Computed values

According to HSE06, bismuth tungsten oxide (space group Aea2) ((001) in-plane biaxial strain of -3%) (remark: doubtful) has a mh* (harmonic average over directions) of 3.463 m_e.